r2SCAN predicts that ErSi (space group Cmcm, no. 63) has a plasma frequency of 4.02 eV, a rms Fermi velocity of 5.37 ×10⁵ m/s, a resistivity times mean free path of 16.9 ×10⁻¹⁶ Ω m², a lowest plasma frequency of 2.26 eV, a highest plasma frequency of 5.87 eV and a resistivity times mean free path along best axis of 7.87 ×10⁻¹⁶ Ω m². r2SCAN predicts that La₂Ag₃ZnSn₄ (space group P4̄m2, no. 115) has a mean Bader charge (La) of 1.54 e, a mean Bader charge (Ag) of -0.60 e, a mean Bader charge (Zn) of -0.02 e and a mean Bader charge (Sn) of -0.32 e. r2SCAN predicts that SrCaAg₃ (space group Cmcm, no. 63) has an electrons per atom (filled shells, Ag 4d) of 9.9 and a band centre from the Fermi level (filled shells, Ag 4d) of -4.98 eV. r2SCAN predicts that Sr₄Pd₅ZnP₆ (space group Immm, no. 71) has a resistivity times mean free path along worst axis of 44.8 ×10⁻¹⁶ Ω m². r2SCAN gives YTi3 (space group P63/mmc) a states at the Fermi level per eV per atom of its element (Y 4d) of 0.46 and a states at the Fermi level per eV per atom of its element (Ti 3d) of 0.92. r2SCAN+U gives V(OH)F (space group P2₁2₁2₁, no. 19) an energy above hull of 32 meV/atom and a density of 3.78 g/cm³. r2SCAN+rVV10 gives Sn₂SeS (space group Pmc2₁, no. 26) a hole mass (along a) of 0.26 m_e, a hole mass (along b) of 0.44 m_e and a hole mass (along c) of 1.1 m_e. r2SCAN gives the 99Ru Mössbauer spectrum of Nb6RuIn (space group Pm-3) an isomer shift against Ru metal (Ru) of 0.13 mm/s and a quadrupole coupling (Ru) of 0.00 mm/s. r2SCAN+rVV10 gives Rb₃Pb₂I₂Br₅ (space group I4/mmm, no. 139) a nearest neighbours (Pb–Br) of 2.93 Å, a nearest neighbours (Pb–I) of 3.13 Å, a nearest neighbours (Rb–I) of 3.61 Å and a nearest neighbours (Rb–Br) of 3.75 Å. r2SCAN gives PbCdZnO₄ (space group Imma, no. 74) a distance to the next valence band of 0.16 eV. r2SCAN gives Sr₂IrPtIn₄ (space group Amm2, no. 38) a calculated band gap with spin-orbit coupling of 0.00 eV. r2SCAN predicts that Cu₅O(PO₄)₃ (space group P2₁/m, no. 11) has a nearest neighbours (P–O) of 1.49 Å and a nearest neighbours (Cu–O) of 1.84 Å. r2SCAN gives Nb₃CAs (space group Cmcm, no. 63) (remark: metallic, and in good metals electrons carry most of the heat) a bulk over shear modulus of 2.38, a longitudinal sound speed of 6.28 km/s, a transverse sound speed of 3.26 km/s, a mean sound speed of 3.65 km/s, a Debye temperature of 442 K and a minimum lattice thermal conductivity of 1.2 W/(m K). r2SCAN gives Sr3Pd2Ag9 (space group Immm) a mean Bader basin volume (Sr) of 19.2 Å³, a mean Bader basin volume (Pd) of 21.7 Å³ and a mean Bader basin volume (Ag) of 23.0 Å³. r2SCAN+rVV10 gives VTe₄ (space group P4/mcc, no. 124) an electron effective mass of 0.47 electron masses. r2SCAN+rVV10 gives C₁₈H₂₄O₂ (space group P1̄, no. 2) a hole mass (at 3° from a) of 1.3 m_e, a hole mass (at 21° from the normal to the ac plane) of 9.4 m_e and a hole mass (at 9° from the normal to the ab plane) of 24 m_e. r2SCAN predicts that Ta₅GaAlSn (space group Fmmm, no. 69) has an absorption of a small sphere in water (400 to 700 nm) of 12 μm²/μm³ and an absorption of a small sphere in water (700 to 1350 nm) of 4.7 μm²/μm³. r2SCAN predicts that LaMg₉Rh₂ (space group I4₁/amd, no. 141) has a mean Bader basin volume (La) of 29.5 Å³, a mean Bader basin volume (Mg) of 11.6 Å³ and a mean Bader basin volume (Rh) of 59.4 Å³. r2SCAN gives CaIr₂In₅ (space group Immm, no. 71) a mean Bader basin volume (Ca) of 16.2 Å³, a mean Bader basin volume (Ir) of 27.3 Å³ and a mean Bader basin volume (In) of 22.1 Å³. r2SCAN+rVV10 predicts that Y₅Sb₄S (space group I4/m, no. 87) has a mean Bader basin volume (Y) of 16.6 Å³, a mean Bader basin volume (Sb) of 41.1 Å³ and a mean Bader basin volume (S) of 31.3 Å³. r2SCAN gives Ti₆SnN (space group R3̄m, no. 166) a states at Fermi level with spin-orbit coupling of 0.46 per eV per atom. r2SCAN predicts that Ti2AlSn (space group P4/mmm) has a quadrupole coupling size (Al) of 11.0 MHz, a highest NQR line (Al) of 3.30 MHz, a field gradient Vzz (Sn) of -13.4 ×10²¹ V/m² and a field gradient's asymmetry (Sn) of 0.00. r2SCAN predicts that PaOsSn (space group P6̄2m, no. 189) has a field gradient Vzz (Sn) of -7.66 ×10²¹ V/m² and a field gradient's asymmetry (Sn) of 0.26. r2SCAN predicts that BaCa₂ZnS₄ (space group Cmcm, no. 63) has a hole mass (along c) of 0.52 m_e, a hole mass (along a) of 1.7 m_e and a hole mass (along b) of 2.1 m_e.